First-principles data

formula & space group & theory & remark & energy relative to the composition-weighted average of Cd$_{2}$HgZn$_{2}$S$_{5}$ and Cd$_{2}$HgZn$_{2}$Se$_{5}$ in their Cm forms [meV/atom] \\
\hline
Cd$_{2}$HgZn$_{2}$Se$_{3}$S$_{2}$ & Cm, no. 8 & PW91 & doubtful: it includes the strain energy of another functional's geometry & -0.285 \\